Computed values

| formula | case | functional | remark | result |
|---|---|---|---|---|
| Cl on O's site in amorphous In-Ga-Zn oxide (In:Ga:Zn = 10:1:1) | at an O site originally bonded to In at 2.01 Å, In at 2.12 Å, In at 2.14 Å, Fermi level at the conduction band minimum, against ½Cl2 and ½O2 | DD-PBE0 | a learned potential made the glass; not checked against measurements; one site in one model | formation energy (charge +1) 1.50 eV; formation energy (charge -1) 2.51 eV |
| O-terminated TiN(111) with 1 ML O on the sites of the next N layer and H on 1/3 of the O atoms | pentakis(dimethylamido)tantalum adsorbed, simulation cell cross-section 0.93 nm² | r²SCAN+rVV10 | - | shortest distance from the molecule's N to the surface's H 1.96 Å; net Bader charge of the adsorbed molecule 0.07 e |